amorphous InGaO_x (In/Ga = 1/1), In atom (bonded to 5 O; 3.81 Å from the defect) at interstitial H (charge -1; as a hydroxyl; nearest metals In at 2.4 Å, Ga at 2.4 Å, Ga at 2.5 Å, Ga at 2.8 Å and Ga at 3.1 Å)
functional: LAK on r2SCAN geometries
remark: such values missed their lab check, which had only other elements; a learned potential made the glass; it may ionize in a larger cell; metals trap two of the electrons, and in HSE06 such forms are almost never as stable as charge +1
C_Q(¹¹⁵In): 138 MHz

CuCl(110) surface, reaction Cu(DME)* + Cl* → Cu vacancy + CuCl(DME)(g) (DME = 1,2-dimethoxyethane) at a top Cu atom (originally bonded to 3 Cl), 1.60 nm² supercell
functional: RPBE//r2SCAN+rVV10
remark: not checked against measurements; the whole slab distorted, so it may not be the real surface
energy required for desorption of the etch product: -0.07 eV

polar o-HfO2 with 6.25% of the cations replaced by Sr and 3.12% of the O sites left vacant as compensation, εxx = εyy = +2% referred to the polar phase's (111) plane, this phase's own lowest-energy orientation, one SQS realization, Hf30Sr2O62
functional: r2SCAN+rVV10
remark: not checked against measurements; the polar phase is strongly distorted; the best-oriented polar phase is strongly distorted
film energy relative to the polar orthorhombic phase (Pca2_1) film: 0.0 meV per formula unit

heavily doped AlAs (F-43m) with 3.12% substitution of As by Se ([Se] = 6.8×10²⁰ cm⁻³), periodic dopants in the neutral charge state, lattice vectors of the r2SCAN-relaxed undoped host, spin-orbit effects omitted
functional: TASK on r2SCAN geometries
remark: the same calculation in HSE06 missed its lab check
rigid-band electron optical effective mass of the undoped host at equal carrier density: 0.388 m₀
unscreened plasma frequency ħω_p (rigid-band model of the undoped host, same electron density): 1.56 eV

monoclinic ordered Ga0.125Al0.875N [Cm], rhenium atom occupying a gallium lattice site, ordered alloy, elemental reference states for all atomic chemical potentials
functional: rev-vdW-DF2 with HSE06 band edges
remark: not checked against measurements
formation energy for EF in the middle of the band gap: 4.72 eV
stable charge state q at midgap EF: 1 e

amorphous InGaZnO_x (In/Ga/Zn molar ratio 2/1/3), O atom (bonded to 3 In and 1 Zn; 3.84 Å from the defect) at an O vacancy (charge +2; the missing O was bonded to 2 In and 2 Zn; nearest metals In at 2.4 Å, In at 2.4 Å, Zn at 2.6 Å, Zn at 3.4 Å and Zn at 3.5 Å)
functional: HSE06 on r2SCAN geometries
remark: such values missed their lab check; a learned potential made the glass
NQCC C_Q for ¹⁷O: 2.32 MHz

added S atom at a regular Si-Si bond near the SiO2/Si(001) interface, 0.2 Å into the a-SiO2 from interface 2
functional: HISS
remark: one site in one model; a metastable level in HSE06; includes a wider rearrangement of the stack; the same calculation in HSE06 missed its lab check
(+2/+1) charge transition level above the Si VBM: 0.15 eV

amorphous-phase In2O3, O atom (bonded to 4 In; 3.20 Å from the defect) at interstitial H (charge -1; as H on metal; nearest metals In at 1.9 Å, In at 2.7 Å, In at 2.9 Å, In at 3.1 Å and In at 3.2 Å)
functional: HSE06 on r2SCAN geometries
remark: such values missed their lab check; a learned potential made the glass; usually not the lowest form at this charge
NQCC C_Q for ¹⁷O: 4.34 MHz

diamond cubic Si [Fd-3m], Ge on Si's site next to S on Si's site, net spin 1 μB at charge +1 and 0 μB at charge 0
functional: HSE06
remark: such energies were too low in their lab check
vertical emission energy for radiative electron capture at charge state +1: 0.14 eV
E_abs for electron photoemission to the conduction band from q = 0 (vertical): 0.21 eV
vertical emission energy for recombination of a valence band hole with the defect in charge state 0: 0.93 eV
vertical optical ionization energy, hole to the valence band, initial charge state +1: 1.00 eV

a Si vacancy near the interface of SiO2 on relaxed Si0.5Ge0.5(001), 4.9 Å into the Si0.5Ge0.5 from interface 2, at a site bonded to 2 Ge + 2 Si
functional: HSE06
remark: one site in one model; one charge is only metastable; the defect moves or rebonds away from this site; a nearby site is lower; a lower state of another sort isn't counted; its rebonding leaves an atom further out short of a bond; this method missed its lab check; includes rebonding
optical (vertical) defect level for charge -1 → -2, referenced to the valence band edge of Si0.5Ge0.5: 0.92 eV
optical (vertical) defect level for charge -2 → -1, referenced to the valence band edge of Si0.5Ge0.5: 0.76 eV
total mass-weighted displacement, -1/-2: 14.7 amu^½ Å

hexagonal tantalum mononitride (TaN) [P-62m], additional atom of germanium, kick-out configuration on an N site
functional: r2SCAN
Ge Bader charge: -0.74 e
magnetic moment on the Ge atom: 0 Bohr magnetons
defect relaxation volume: 20.3 Å³
minimum Ge-N distance: 2.21 Å
minimum Ge-Ta distance: 2.32 Å

(0001) surface of β-Si3N4 with NH2 and NH coverages of 6.0 and 6.0 nm⁻², Si atom (in a molecule with no bond to the surface; bonded to 4 O) of intact adsorbed Si(OEt)4, adsorbed at an areal density of 0.67/nm²
functional: HSE06 ΔSCF on r2SCAN+rVV10 geometries
remark: not checked against measurements
core-level Si 2p3/2 binding-energy shift (relative to Si bonded to 4 O in gaseous Si(OEt)4): -0.61 eV

SiH2Cl2 on the pristine SrO-terminated (001) surface of tetragonal SrTiO3, not dissociated, surface concentration 0.83E14 cm-2
functional: HSE06-D3//r2SCAN+rVV10
remark: not checked against measurements; the real surface's reconstruction is left out; a bond of the surface opens
adsorption energy, defined as E(adsorbate/surface) − E(surface) − E(free adsorbate): -3.35 eV

orthorhombic antipolar ZrO2 (space group No. 61, Pbca) containing zinc on 3.12% and tungsten on 3.12% of its cation sites, fully relaxed Zr30ZnWO64 supercell, one special quasi-random structure
functional: r2SCAN
remark: not checked against measurements
relative energy (polar Pca2_1 phase = 0): -8.2 meV per formula unit

gaseous InMe2(OSiMe3), name: dimethyl(trimethylsiloxo)indium
functional: binary-encounter-Bethe (BEB) theory on G0W0 levels//ωB97X-D3(BJ)
remark: not checked against measurements
total EI cross section (70 eV): 25.9 Å²
total EI cross section (100 eV): 25.2 Å²
total EI cross section (200 eV): 20.0 Å²
total EI cross section (500 eV): 11.9 Å²
total EI cross section (1000 eV): 7.22 Å²

inward diffusion of N at the Mo/Si-terminated tetragonal MoSi2(110) surface, the most weakly bound atom of an adsorbed layer of 9.3 N atoms/nm² (5 per cell), with the others left on the surface, from its most stable site up to 2.15 Å deep to that 2.15 to 4.3 Å deep
functional: r2SCAN+rVV10 + harmonic transition-state theory on rescaled rev-vdW-DF2 geometries and vibrations
remark: not checked against measurements; the layer reconstructs the surface, and other reconstructions may be lower; a whole plane shifted sideways, so it may depend on the slab's size
decimal logarithm of the rate constant k in reciprocal seconds at 200 °C: -29.5
decimal logarithm of the rate constant k in reciprocal seconds at 300 °C: -22.0
decimal logarithm of the rate constant k in reciprocal seconds at 400 °C: -16.8

cubic trimolybdenum silicide (Mo3Si) [Pm-3n], copper atom occupying a silicon lattice site
functional: PBEsol on r2SCAN geometries
remark: not checked against measurements
heat of solution of copper (references: bulk Cu and bulk Si): 1.60 eV

hydroxylated monoclinic HfO2(-111), with 2.3 terminal OH and 2.3 bridging OH per nm², band of the antisymmetric Mo-O stretch of O bonded to Hf and Mo (the higher in wavenumber of 2 such; 2 modes per cell) at the reacting site after the step O-H* + O-MoO2Cl* → (O)2MoO2* + HCl (earlier: MoO2Cl2 binds at O-H and loses Cl as HCl), 1.3 nm² cell
functional: rev-vdW-DF2
remark: other bonds also changed, which the equation doesn't show; the product may have lower forms
average length of the stretching bonds: 1.836 Å

ZrSiO4 [I41/amd], N on O's site next to a vacancy of O, charge +2, spin 1/2, about Cs symmetry, nucleus: O with 1 Si at 1.63 Å and 2 Zr at 2.13 to 2.31 Å, 2.72 Å from the atom with the most spin, mean of 2 alike
functional: DD-PBE0 on HSE06 geometries
a_iso(¹⁷O): -12.4 MHz
anisotropic part b of the ¹⁷O hyperfine interaction (A∥ = a_iso + 2b): -5.15 MHz
CQ(¹⁷O): -2.74 MHz
site spin magnetisation (Voronoi-cell integration): 0.029 electrons

CuAu-I ordered In0.5Ga0.5As [P-4m2], palladium atom occupying a gallium lattice site, In and Ga in alternate (001) planes (the real alloy is mostly random), charge -1, atom: Ga with 4 As at 2.42 to 2.49 Å, 4.3 Å from the defect
functional: HSE06 ΔSCF on r2SCAN geometries
remark: such values missed their lab check, which had only other elements; one k-point can split like atoms by about 0.3 eV
ΔBE(Ga 2p) vs. defect-free bulk: -0.40 eV

gas-phase conversion of IrCl3 to Ir(OOH)Cl2 via protonolysis by H2O2 with release of HCl
functional: CCSD(T)//ωB97X-D3(BJ)
remark: the same calculation in ωB97M-V missed its lab check on transition metals' reaction enthalpies; a large T1 diagnostic; a ground state's spin is unsure; strong spin-orbit coupling is left out
ΔH of reaction at 298 K: 6.1 kJ mol⁻¹

monoclinic zirconium oxide, technetium atom occupying a zirconium lattice site, charge -3, spin 1, about C1 symmetry, nucleus: O with 3 Zr at 2.06 to 2.14 Å, 3.06 Å from the atom with the most spin
functional: HSE06
remark: this charge is never the stable one; the ground state is unsure
p-orbital spin population in the atom's PAW sphere: 0.004 electrons

alpha-quartz silicon dioxide [P3221], hafnium atom occupying a silicon lattice site adjacent to interstitial lithium, charge +1, atom: O with 1 Si at 1.63 Å, 1 Hf at 1.97 Å and 1 Li at 1.98 Å, 2.0 Å from the defect
functional: HSE06 ΔSCF on r2SCAN geometries
remark: such values missed their lab check
ΔBE(O 1s) vs. defect-free bulk: 0.60 eV

SiHCl3 adsorbed on the mixed cobalt/silicon-terminated (100) face of CoSi already covered with 4.3 PF3 species per square nanometer, supercell area of 1.17 nm²
functional: RPBE//rev-vdW-DF2
remark: the same calculation in rev-vdW-DF2 missed its lab check on clean surfaces; an adsorbed state may be short-lived
energy of adsorption (negative = exothermic): 0.38 eV